* monoclinic Li<sub>2</sub>CoRh<sub>2</sub>O<sub>6</sub> (C2/m): r2SCAN+U volume 9.8 Å3/atom
* Co3Pt (P4/mmm): r2SCAN meta-GGA volume 12.2 Å3/atom
* tetragonal SrRh<sub>2</sub>GaSi (P4/nmm): r2SCAN meta-GGA volume 18.0 Å3/atom
* rhombohedral BaPd<sub>2</sub>Ag (R-3m): r2SCAN meta-GGA volume 24.9 Å3/atom